compound	system	theory	remark	Fermi level above the 4H-SiC VBM at which charge states -1 and -2 have equal formation energy [eV]
C substituting for Si close to the interface between SiO₂ and 4H-SiC(11̄00)	4H-SiC side of interface 2, 1.3 Å deep, C_3O_1 site	TASK	one site in one model; a metastable level in HSE06; the same calculation in HSE06 missed its lab check	2.81